First-principles data

With LAK on r2SCAN geometries, we obtain for an O atom (bonded to 2 Ga and 1 Zn; 3.77 Å from the defect) at interstitial H (charge +1; as a hydroxyl; nearest metals Ga at 2.4 Å, Ga at 2.5 Å, Ga at 2.5 Å, Zn at 3.0 Å and Ga at 3.1 Å) in amorphous Ga-Zn mixed oxide with a molar Ga-to-Zn ratio of 5:1 (remark: such values missed their lab check; a learned potential made the glass) a ¹⁷O quadrupole coupling C_Q (eQV_zz/h) of 5.90 MHz.
Calculations on the band of the antisymmetric C-H stretch of CH3 bonded to N (the higher in wavenumber of 2 such; 9 modes per cell) at the reacting site after the step Zn-O-H* + Hf(NMe2)4 → Zn-O-Hf(NMe2)3* + HNMe2 (earlier: ZnMe2 binds at O-H and loses Me as CH4, then H2O replaces the grafted group's Me with OH, releasing CH4) on α-cristobalite SiO<sub>2</sub>(101) surface with 4.9 single silanol groups per nm² (1.6 nm² cell) with r2SCAN+rVV10 (remark: the product may have lower forms) yield an average bond length for the stretching mode of 1.097 Å and an interatomic force constant along the bond axis, from the Cartesian Hessian of 28.7 eV/Å².
With HSE06 on r2SCAN geometries, we obtain for an O atom (bonded to 4 Zn; 2.11 Å from the defect) at interstitial H (charge -1; as a hydroxyl; nearest metals Zn at 2.3 Å, Zn at 2.3 Å, Zn at 2.4 Å, Zn at 2.4 Å and Zn at 2.5 Å) in amorphous Ga-Zn mixed oxide with a molar Ga-to-Zn ratio of 1:5 (remark: such values missed their lab check; a learned potential made the glass; it may ionize in a larger cell; metals trap two of the electrons, and in HSE06 such forms are almost never as stable as charge +1; includes a lasting rearrangement of the glass) a ¹⁷O quadrupole coupling C_Q (eQV_zz/h) of 2.19 MHz.
With GGA-PBEsol, we obtain for cation-codoped polar orthorhombic Hf<sub>0.5</sub>Zr<sub>0.5</sub>O<sub>2</sub> containing La (12.5% of cation sites) and Mo (6.25% of cation sites) (stress-free, one quasi-random Hf13Zr13La4Mo2O64 cell, uniform polarization reversal through the tetragonal structure) (remark: not checked against measurements) a reaction energy of polarization switching, E<sub>final</sub> − E<sub>initial</sub>, without dopant rearrangement of -3.7 meV per formula unit and a c-axis spontaneous polarization, half the polarization change on switching of 40.6 μC/cm2.
With optB86b-vdW on r2SCAN geometries, we obtain for a substitutional cadmium impurity at the nitrogen site (CdN) in Ta<sub>5</sub>N<sub>6</sub> (P6<sub>3</sub>/mcm) (remark: not checked against measurements) a heat of solution of cadmium (references: bulk Cd, N<sub>2</sub>) of 5.49 eV.
Calculations on the reaction AlH* → Al* + H* on Al-terminated Ni2Al3(10-11) with RPBE//rev-vdW-DF2 yield a reaction barrier measured from the adsorbed reactant of 0.53 eV.
With r2SCAN+rVV10, we obtain for a shorted capacitor of tetragonal (P42/nmc) HfO2 (100) between RuAl(110) electrodes (8 cation planes thick, clamped to the polar phase's lattice, pseudocubic indices, fourfold axis in the plane along the polar phase's long axis, CsCl-type RuAl strained to fit the film, abrupt single-domain model, at the narrower of its two interfaces) (remark: not checked against measurements; the film's middle turned polar; the film reconstructed here) an area-normalised count of contacts from film hafnium to electrode ruthenium of 14.0 per nm², a smallest interatomic separation between film-side Hf and electrode-side Ru of 2.76 Å, a mean contact distance d(Hf_film–Ru_electrode) of 3.11 Å, an area-normalised count of contacts from film hafnium to electrode aluminum of 12.7 per nm², a smallest interatomic separation between film-side Hf and electrode-side Al of 2.92 Å and a mean contact distance d(Hf_film–Al_electrode) of 3.14 Å.
With HSE, we obtain for a substitutional copper impurity at the silicon site (CuSi) in zinc-blende SiC (3C polytype, charge +1, spin 1, about C3v symmetry, nucleus: Si with 4 C at 1.87 to 1.90 Å, 3.13 Å from the atom with the most spin, mean of 3 alike) (remark: the isotropic part lacks core polarization) a smallest-magnitude principal value of the ²⁹Si hyperfine tensor of -2.41 MHz, a ²⁹Si principal hyperfine coupling constant (intermediate in magnitude) of -2.66 MHz and a ²⁹Si A-tensor eigenvalue of greatest magnitude of -3.85 MHz.
Calculations on phosphorus at the Σ13 (320)[001] symmetric tilt boundary of face-centered cubic Cu (most stable site, one solute atom per 0.69 nm²) with r²SCAN yield a shortest P–Cu interatomic distance involving the solute of 2.23 Å, a Bader charge of the P solute of -0.58 e and an atomic volume of the P solute (Voronoi) of 10.4 Å^3.
Calculations on the nearest metal to an H on metal at an O vacancy holding one H (charge -1; with two electrons trapped on metals) in a-InGaZnO<sub>4</sub> at a low density of 4.75 g/cm³ with LAK ΔSCF on r2SCAN geometries (remark: not checked against measurements; a learned potential made the glass; without the cell's charged background, about 0.2 eV higher per unit of positive charge; most sites may ionize in a larger cell; some sites include a lasting rearrangement of the glass; most sites are probably less stable than at charge +1) yield a Ga 2p ⟨ΔE<sub>b</sub>⟩ over 17 Ga sites (zero at the mean Ga binding energy of the film without defects) of -0.10 eV, a Ga 2p XPS binding-energy shift from the element's average in the defect-free film (lowest of 17 sites occupied by Ga) of -0.58 eV and a highest Ga 2p core-level shift among 17 Ga sites, relative to the mean Ga 2p binding energy of the defect-free film of 0.60 eV.
Calculations on Hf on Zr's site in ZrO2 (Pca21) with r²SCAN (remark: this charge state isn't settled) yield a Bader charge of the Hf atom in charge state +2 of 2.71 e.
Calculations on the MoO<sub>2</sub>Br<sub>2</sub> + CH<sub>3</sub>SH → MoO<sub>2</sub>(CH<sub>3</sub>S)Br + HBr TS (protolysis, gas phase) (singlet path) with ωB97X-D3(BJ) yield a r_Mo–Br (breaking bond) of 2.96 Å, a Mo-Br Mayer bond order (breaking bond) of 0.40, a r_H–S (breaking bond) of 1.81 Å, a H-S Mayer bond order (breaking bond) of 0.28, a Mo-S distance (forming bond) of 2.42 Å and a Mayer bond order of the developing molybdenum–sulfur bond of 0.86.
With DD-PBE0 on HSE06 geometries, we obtain for substitutional silicon adjacent to a native carbon interstitial (Si<sub>C</sub>–C<sub>i</sub>) in cubic diamond (C) (charge +1, spin 1/2, about Cs symmetry, nucleus: C with 4 C at 1.51 to 1.55 Å, 2.3 Å from the atom with the most spin, mean of 2 alike) an isotropic ¹³C hyperfine coupling constant of 30.4 MHz, a dipolar ¹³C hyperfine coupling constant T (A∥ = a<sub>iso</sub> + 2T) of 4.51 MHz and a Voronoi spin population of the atom of 0.034 electrons.
With HSE, we obtain for an O-vacancy center (2 adjacent O exchanged for 2 N) near the interface in model 2 of the all-amorphous SiO<sub>2</sub>-on-InGaZnO<sub>4</sub> heterostructure (1.3 Å into the amorphous InGaZnO4 from interface 2) (remark: one site in one model; the glass itself may hold the carrier; the defect moves or rebonds away from this site; includes a wider rearrangement of the stack; an unsure charge correction; this method missed its lab check) a thermodynamic transition level ε(+5/0) relative to the valence band maximum of amorphous InGaZnO<sub>4</sub> of 1.88 eV.
Calculations on an O atom (bonded to H and C, and to La of the surface; accepting 2 H bonds from O, donating an H bond to O) of intact adsorbed iPrOH on hydroxylated hexagonal La<sub>2</sub>O<sub>3</sub>(0001) (10.0 OH/nm²) (coverage 0.83 per nm²) with PBEsol ΔSCF on r2SCAN+rVV10 geometries (remark: its lab check passed, but had no case like this; one of several forms of this termination; the surface is metastable, as it has a lower form; a little less sure, as it converged slowly) yield a binding energy E<sub>b</sub> of the oxygen 1s level with respect to the vacuum level of the surface without adsorbates (calibrated to one measured line) of 535.87 eV.
With r2SCAN molecular dynamics, we obtain for the recoil ejection of H from the surface of Si(111):H (1 H per top Si) + 0.9 HF/nm² (kick along the outward normal to the H atom, which has 1 H-Si bond to the surface and lies 0.69 Å below the highest atom, 1.15 nm² cell at 0 K, one trajectory after a recoil of 3.647 eV) a height gained by the hydrogen atom after 2.15 fs of 0.53 Å, a height gained by the hydrogen atom after 4.97 fs of 1.05 Å, a height gained by the hydrogen atom after 9.24 fs of 1.56 Å, a height gained by the hydrogen atom after 15.44 fs of 2.06 Å, a height gained by the hydrogen atom after 23.7 fs of 2.55 Å and a height gained by the hydrogen atom after 34.2 fs of 3.07 Å.